Simulation summary

Q: What does PBE0-D3(BJ) give for the gas-phase reaction AlF3 + H2S → AlF2(SH) + HF (remark: not checked against measurements)?
A: The ΔH$_{rxn}$ at 298 K is 54.4 kJ/mol and the reaction entropy change at 298 K, 1 bar is 6 J/(mol K).

Task: estimate the RPBE//PBE0-D3(BJ) result for the gas-phase reaction CH3CH(CH3)NCHCHNC(CH2)CH3 → CH3C(CH2)NCHCHNC(CH3)CH3 + H (remark: not checked against measurements).
Answer: Δ$_{r}$H(298 K) 287.7 kJ/mol

Task: estimate the RPBE//PBE0-D3(BJ) result for the gas-phase reaction HN(CH3)2 → CH3NH + CH3.
Answer: Δ$_{r}$H(298 K) 299.2 kJ/mol

Task: estimate the ωB97M-V//PBE0-D3(BJ) result for the gas-phase reaction Al(CH3O)(CH3)2 → Al(CH3O) + C2H6 (remark: not checked against measurements).
Answer: Δ$_{r}$H(298 K) 101.5 kJ/mol

Task: estimate the CCSD(T)//ωB97X-D3(BJ) result for the exchange reaction MoF$_{6}$(g) + Al(CH$_{3}$)$_{2}$Cl(g) → MoClF$_{5}$(g) + Al(CH$_{3}$)$_{2}$F(g) (remark: not checked against measurements).
Answer: Δ$_{r}$H(298 K) 0.3 kJ/mol

Q: What does r2SCAN-D4//PBE0-D3(BJ) give for the gas-phase reaction Ru(EtCp)2 → Ru(EtCp) + EtCp (remark: not checked against measurements)?
A: The Δ$_{r}$H(298 K) is 567.1 kJ/mol.

Task: estimate the ωB97M-V//PBE0-D3(BJ) result for the gas-phase reaction Co(dmap)3 + H2O → Co(OH)(dmap)2 + Hdmap (dmap: 1-dimethylamino-2-propoxo) (remark: not checked against measurements; a ground state's spin is unsure).
Answer: ΔH$_{rxn}$ at 298 K 3.5 kJ/mol, reaction free energy at 298 K and 1 bar -12 kJ/mol, reaction free energy at 500 K and 1 bar -24 kJ/mol and reaction free energy at 700 K and 1 bar -36 kJ/mol

Task: estimate the r2SCAN-D4//PBE0-D3(BJ) result for the gas-phase reaction AlI3 → AlI2 + I (remark: not checked against measurements).
Answer: Δ$_{r}$H(298 K) 309.1 kJ/mol

Task: estimate the r2SCAN-D4//PBE0-D3(BJ) result for the gas-phase reaction Cu(thd)2 + NH3 → Cu(NH2)(thd) + Hthd (thd: 2,2,6,6-tetramethyl-3,5-heptanedionato) (remark: not checked against measurements).
Answer: ΔH$_{rxn}$ at 298 K 104.7 kJ/mol

Q: What does ωB97M(2)//PBE0-D3(BJ) give for the gas-phase reaction Te(NMe2)2 + H2O → Te(NMe2)(OH) + HNMe2 (remark: not checked against measurements)?
A: The ΔH$_{rxn}$ at 298 K is 8.4 kJ/mol.

Q: What does r2SCAN-D4//PBE0-D3(BJ) give for the gas-phase reaction InEt2(hmds) + H2O → InEt(hmds)(OH) + C2H6 (hmds: bis(trimethylsilyl)amido) (remark: not checked against measurements)?
A: The ΔH$_{rxn}$ at 298 K is -68.6 kJ/mol.

Task: estimate the ωB97M-V//ωB97X-D3(BJ) result for the gas-phase protolysis SiHCl3 + (CH3)2NNH2 → SiHCl2NHN(CH3)2 + HCl.
Answer: Δ$_{r}$H(298 K) 13.5 kJ/mol, reaction free energy ΔG at 100 °C and 1 bar 21.4 kJ/mol, reaction free energy ΔG at 200 °C and 1 bar 24.0 kJ/mol, reaction free energy ΔG at 300 °C and 1 bar 26.6 kJ/mol and reaction free energy ΔG at 400 °C and 1 bar 29.2 kJ/mol

Task: estimate the optB88-vdW//PBE0-D3(BJ) result for the gas-phase reaction Rh(hfac)(CO)2 → Rh(CO)2 + hfac (hfac: hexafluoroacetylacetonate) (remark: not checked against measurements).
Answer: Δ$_{r}$H(298 K) 429.5 kJ/mol

Task: estimate the r2SCAN-D4//PBE0-D3(BJ) result for the gas-phase reaction Mg(OMe)2 + H2O → Mg(OH)(OMe) + MeOH (remark: not checked against measurements).
Answer: ΔH$_{rxn}$ at 298 K 0.4 kJ/mol

Task: estimate the PBE0-D3(BJ)//ωB97X-D3(BJ) result for the gas-phase reaction HfCpCl3 + cyclo[OSiH2OSiH2] → Hf(OSiH2OSiH2(cyclo[CHCHCHCHCH]))Cl3 (second reactant: a molecular model of a siloxane ring of two Si; surface modeled: silica) (remark: not checked against measurements).
Answer: Δ$_{r}$H(298 K) -50.2 kJ/mol

Task: estimate the r2SCAN-D4//ωB97X-D3(BJ) result for the protonolysis reaction RhCl(CO)$_{2}$(g) + HCOOH(g) → Rh(HCOO)(CO)$_{2}$(g) + HCl(g) (remark: the same calculation in ωB97M-V missed its lab check on transition metals' reaction enthalpies).
Answer: Δ$_{r}$H(298 K) -35.7 kJ/mol

Q: What does ωB97M-V//ωB97X-D3(BJ) give for the gas-phase reaction Si(CH3)3(N(CH3)2) + SiH(NH2)3 → SiH(CH3)3 + Si(NH2)3(N(CH3)2) (second reactant: a molecular model of a hydride on nitride; surface modeled: silicon nitride) (remark: not checked against measurements)?
A: The Δ$_{r}$H(298 K) is -14.0 kJ/mol, the reaction free energy ΔG at 100 °C and 1 bar is -7.3 kJ/mol, the reaction free energy ΔG at 200 °C and 1 bar is -5.6 kJ/mol, the reaction free energy ΔG at 300 °C and 1 bar is -3.9 kJ/mol and the reaction free energy ΔG at 400 °C and 1 bar is -2.2 kJ/mol.

Task: estimate the ωB97M(2)//PBE0-D3(BJ) result for the gas-phase reaction SiHBr3 → SiBr3 + H (remark: not checked against measurements).
Answer: Δ$_{r}$H(298 K) 372.3 kJ/mol

Task: estimate the PBE0-D3(BJ)//ωB97X-D3(BJ) result for the gas-phase insertion pathway from MoOF$_{4}$ + SiF$_{2}$ to MoO(SiF$_{3}$)F$_{3}$ (remark: the same calculation in ωB97M-V missed its lab check on transition metals' reaction enthalpies).
Answer: Δ$_{r}$H(298 K) -180.7 kJ/mol

Q: What does PBE0-D3(BJ)//ωB97X-D3(BJ) give for gas-phase abstraction from PtF$_{6}$ by SiH$_{3}$ to form PtF$_{5}$ and SiH$_{3}$F (remark: the same calculation in ωB97M-V missed its lab check on transition metals' reaction enthalpies; strong spin-orbit coupling is left out)?
A: The Δ$_{r}$H(298 K) is -404.6 kJ/mol.

Q: What does optB88-vdW//PBE0-D3(BJ) give for the gas-phase reaction Al(N(CH3)2)I2 → AlHI2 + CH3NCH2 (remark: not checked against measurements)?
A: The Δ$_{r}$H(298 K) is 173.2 kJ/mol.

Task: estimate the PBE0-D3(BJ)//ωB97X-D3(BJ) result for the gas-phase silylation Si(CH3)3(N(CH3)2) + SiH4 → CH3N(CH3)Si(CH3)2SiH3 + CH4 (remark: not checked against measurements).
Answer: Δ$_{r}$H(298 K) -3.5 kJ/mol

Task: estimate the r2SCAN-D4//PBE0-D3(BJ) result for the gas-phase reaction Ir(MeCp)(chd) → Ir(cyclo[CH2CHCHCHCHCH])(MeCp) + H (chd: 1,3-cyclohexadiene) (remark: not checked against measurements).
Answer: Δ$_{r}$H(298 K) 351.8 kJ/mol

Task: estimate the PW6B95-D3(BJ)//ωB97X-D3(BJ) result for the gas-phase abstraction Ir(MeCp)(cod) + OH → Ir(cyclo[CH2CH2CHCHCH2CHCHCH])(MeCp) + H2O (cod: 1,5-cyclooctadiene) (remark: the same calculation in ωB97M-V missed its lab check on transition metals' reaction enthalpies).
Answer: Δ$_{r}$H(298 K) -111.3 kJ/mol